Calculated properties

compound  space group  case  theory  result
paratellurite (TeO2)  -  -3% biaxial strain in the (110) plane, other dimensions held  SevenNet-l3i5 (machine-learned potential)  E_strained − E_unstrained 10.32 meV per atom; mean in-plane stress σ∥ (positive = tensile) -3.911 GPa
cubic BP  -  -2% uniaxial strain along [110]  CHGNet 0.3.0 (machine-learned potential)  E_strained − E_unstrained 0.902 meV per atom; stress along the uniaxial loading direction (positive for tension) -1.150 GPa
B4P2AsSb  P-4m2  -1.5% uniaxial strain along [001]  GFN1-xTB (tight binding)  E_strained − E_unstrained 2.085 meV per atom; stress along the uniaxial loading direction (positive for tension) -3.324 GPa
Al4As3Sb  Pmm2  +1% biaxial strain in the (001) plane  MS1  E_strained − E_unstrained 1.665 meV per atom; mean in-plane stress σ∥ (positive = tensile) 1.084 GPa
Cs2SiS3  C2/m  -2.25% uniaxial strain along [010], other dimensions held  DFT (PBEsol)  E_strained − E_unstrained 1.982 meV per atom; stress along the uniaxial loading direction (positive for tension) -0.916 GPa
SrLa2SnO6  R-3  -4.5% uniaxial strain along [11-20], other dimensions held  r2SCAN+SOC  E_strained − E_unstrained 21.59 meV per atom; stress along the uniaxial loading direction (positive for tension) -10.04 GPa
BaPt4Cd  F-43m  -2% biaxial strain in the (001) plane  PET-MAD-S 1.6 (machine-learned potential)  E_strained − E_unstrained 9.728 meV per atom; mean in-plane stress σ∥ (positive = tensile) -4.201 GPa
Mg2CdZnO4  I-42m  +2.4% biaxial strain in the (001) plane, other dimensions held  AM05  E_strained − E_unstrained 10.77 meV per atom; mean in-plane stress σ∥ (positive = tensile) 5.345 GPa
tetragonal WO3  P4/ncc  +3% uniaxial strain along [110]  DFT (PBEsol)  E_strained − E_unstrained 8.278 meV per atom; stress along the uniaxial loading direction (positive for tension) 8.504 GPa
CaZrN2  R-3m  +0.5% biaxial strain in the (0001) plane  r2SCAN meta-GGA  E_strained − E_unstrained 0.928 meV per atom; mean in-plane stress σ∥ (positive = tensile) 2.183 GPa
Ga2AlInAs3Sb  Cm  -1% biaxial strain in the (100) plane  DFT (PBEsol)  E_strained − E_unstrained 2.194 meV per atom; mean in-plane stress σ∥ (positive = tensile) -1.404 GPa
MgZnO2  C2/m  -1% uniaxial strain along [010]  rigid-ion Morse (force field)  E_strained − E_unstrained 0.798 meV per atom; stress along the uniaxial loading direction (positive for tension) -2.789 GPa
B2PSb  R3m  +3% biaxial strain in the (11-20) plane  PBEsol+D3  E_strained − E_unstrained 25.50 meV per atom; mean in-plane stress σ∥ (positive = tensile) 8.680 GPa
hexagonal-diamond Ge  -  -1.2% biaxial strain in the (11-20) plane  r2SCAN meta-GGA  E_strained − E_unstrained 3.650 meV per atom; mean in-plane stress σ∥ (positive = tensile) -2.146 GPa
NaCl-type SrSe  -  -1.2% biaxial strain in the (001) plane  PET-MAD-S 1.6 (machine-learned potential)  E_strained − E_unstrained 3.288 meV per atom; mean in-plane stress σ∥ (positive = tensile) -1.471 GPa
Ba2HfSe4  I4/mmm  +1.5% biaxial strain in the (001) plane, other dimensions held  PET-OMAD-S+D3(BJ) (machine-learned potential)  E_strained − E_unstrained 5.577 meV per atom; mean in-plane stress σ∥ (positive = tensile) 1.952 GPa
Ge5SSe2Te2  R3m  +1% biaxial strain in the (0001) plane  PET-OMat-S (machine-learned potential)  E_strained − E_unstrained 1.017 meV per atom; mean in-plane stress σ∥ (positive = tensile) 0.648 GPa
CsK2TlCl4  P2/m  +1.6% biaxial strain in the (001) plane  DFT (PBEsol)  E_strained − E_unstrained 1.092 meV per atom; mean in-plane stress σ∥ (positive = tensile) 0.326 GPa
LiSr2AgO4  P4/mmm  +3% uniaxial strain along [001], other dimensions held  r2SCAN meta-GGA  E_strained − E_unstrained 6.288 meV per atom; stress along the uniaxial loading direction (positive for tension) 4.747 GPa
Lu2C3N6  R32  +2.25% biaxial strain in the (10-10) plane, other dimensions held  PET-MAD-S 1.6 (machine-learned potential)  E_strained − E_unstrained 11.90 meV per atom; mean in-plane stress σ∥ (positive = tensile) 5.297 GPa
Sn2GeSi2  R-3m  +1.6% biaxial strain in the (0001) plane, other dimensions held  PET-MAD-S 1.6 (machine-learned potential)  E_strained − E_unstrained 5.392 meV per atom; mean in-plane stress σ∥ (positive = tensile) 2.004 GPa
BaTiF6  R-3m  +1.2% uniaxial strain along [11-20]  PET-OMat-S (machine-learned potential)  E_strained − E_unstrained 0.377 meV per atom; stress along the uniaxial loading direction (positive for tension) 0.666 GPa
Ta2O5  Cmmm  +3.6% biaxial strain in the (100) plane  vdW-DF-cx  E_strained − E_unstrained 50.35 meV per atom; mean in-plane stress σ∥ (positive = tensile) 15.26 GPa
BiSBr  P2_1/m  +1.6% biaxial strain in the (100) plane  rVV10  E_strained − E_unstrained 1.799 meV per atom; mean in-plane stress σ∥ (positive = tensile) 0.573 GPa
K2Na2TiTe4  C222  -2% biaxial strain in the (100) plane  MACE-MPA-0+D3(BJ) (machine-learned potential)  E_strained − E_unstrained 2.471 meV per atom; mean in-plane stress σ∥ (positive = tensile) -0.557 GPa
RbKZnSn  P2_1/m  +1.2% biaxial strain in the (001) plane  r2SCAN+D3(BJ)-ATM  E_strained − E_unstrained 0.482 meV per atom; mean in-plane stress σ∥ (positive = tensile) 0.170 GPa
GaAlN2  R-3m  +1.5% shear strain between [0001] and [1-100]  r2SCAN meta-GGA  E_strained − E_unstrained 0.983 meV per atom; shearing stress 2.351 GPa
Al3PSb2  I-4m2  +1% biaxial strain in the (110) plane  r2SCAN meta-GGA  E_strained − E_unstrained 1.642 meV per atom; mean in-plane stress σ∥ (positive = tensile) 0.991 GPa
Fe2Co  P-3m1  +3% biaxial strain in the (0001) plane  EAM (force field)  E_strained − E_unstrained 23.63 meV per atom; mean in-plane stress σ∥ (positive = tensile) 10.41 GPa
In5P4Sb  Cm  +3% uniaxial strain along [100], other dimensions held  Hartree-Fock  E_strained − E_unstrained 10.42 meV per atom; stress along the uniaxial loading direction (positive for tension) 3.880 GPa
Rb2Li2TeSe  Imma  +2% uniaxial strain along [001]  DFT (PBEsol)  E_strained − E_unstrained 0.777 meV per atom; stress along the uniaxial loading direction (positive for tension) 0.423 GPa
FrYSe2  R-3m  +1.6% uniaxial strain along [11-20], other dimensions held  r2SCAN+SOC  E_strained − E_unstrained 1.793 meV per atom; stress along the uniaxial loading direction (positive for tension) 1.061 GPa